Formula, Space group, Case, Functional, Remark, Result
D019 Fe₃Ga, -, "biaxial ε_∥ = +3%, (0001) plane", PBEsol+DMFT, -, largest local d moment surviving at long times in the paramagnet 1.592 μB; largest instantaneous d-shell magnetic moment 2.248 μB; mass enhancement m*/m 4.175
intermetallic Hf₃Mn₂Pd, "P4/mmm, #123", "biaxial ε_∥ = +1%, (110) plane", PBEsol+DMFT, -, largest local d moment surviving at long times in the paramagnet 0.299 μB; largest instantaneous d-shell magnetic moment 1.807 μB; mass enhancement m*/m 1.265
CClF₃, "Cmc2₁, #36", at p = 2 GPa, HSE06+D3, -, longest F–neighbour distance in the first coordination sphere 1.333 Å; (V − V_0)/V_0 -15.91 %
C₂₀H₁₆Br₂, "P1̄, #2", at p = 1.5 GPa, r²SCAN+D3(BJ)+SOC, -, calculated lowest direct bandgap 3.301 eV
intermetallic CaCoNi₂Ga₄, "R3̄m, #166", -, MVS, -, mean density of states in a window of roughly ±0.2 eV centred on E_F 0.479 states/eV per atom
TaSn₄S₆Se₄, "P3m1, #156", -, LAK, -, mean density of states in a window of roughly ±0.4 eV centred on E_F 0.165 states/eV per atom
N, P42/mnm, at 1 GPa, MVS, doubtful, orientationally averaged effective hole mass (harmonic average) 4.912 m₀
hexagonal WC, P-6m2, +1.2% uniaxial strain along [1-100], MN15-L, -, mean density of states in a window of roughly ±0.2 eV centred on E_F 0.131 states/eV per atom